Calculated properties

monoclinic HfO2 [P21/c], Ti on Hf's site next to interstitial H, charge 0, C1 symmetry by RPBE at r2SCAN's lattice -> bond length H-O (at the defect) 0.992 Å, distance H···O (to the nearest acceptor that the defect's H faces) 1.785 Å
romarchite (stannous oxide), H interstitial defect, charge +1, C1 but nearly Cs symmetry by RPBE at r2SCAN's lattice (remark: the structure may be metastable in r2SCAN) -> bond length H-O (at the defect) 0.992 Å